DFT results

According to r²SCAN on r²SCAN+rVV10 geometries, a surface O atom (bonded to Si, and to Zr of the adsorbate; 0.2 Å below the adsorbate-free surface's top heavy atom) beside the adsorbed product of the step O-Zr(C5H5)(NMe2)2* + O3 → O-Zr(C5H5)(NMe2)(NMeCH2-OOOH)* (earlier: ZrCp(NMe2)3 binds at O-H and loses NMe2 as HNMe2) on α-cristobalite SiO2(101) with 4.9 single silanols per nm² (coverage 0.61 per nm²) (remark: the product may have lower forms) has a ground-state Bader charge of O of -1.48 e and a Bader charge on O in the core-hole state, including the charge of the hole of -0.85 e.